First-principles data

[HSE06 + SOC] CdS0.5625Te0.4375/GaSb on GaSb(110) (remark: this method failed a lab check: barrier for electrons): conduction band offset of GaSb with respect to CdS0.5625Te0.4375 = 0.441 eV